Experimentally, MgSiO3 (enstatite, Pbca) has a formation enthalpy of -1545.6 kJ/mol, or -3.2038 eV/atom (298.15 K). At the MACE-MPA-0 (machine-learned potential) level, MgSiO$_{3}$ in C2/m, monoclinic shows a formation energy from the elements of -2.7 eV/atom. At the PBE+D3(BJ) level, Pt2S2SeTe in P3m1 shows a formation energy from the elements of -0.4 eV/atom. According to PET-MAD-S 1.6 (machine-learned potential), Mg$_{4}$SnGeSi$_{2}$N$_{8}$ in P1, triclinic has a formation energy from the elements of -1.0 eV/atom. At the PET-OMat-S (machine-learned potential) level, Pt$_{6}$Li$_{6}$Zn$_{2}$SnGe in Fmm2, orthorhombic shows a formation energy from the elements of -0.5 eV/atom.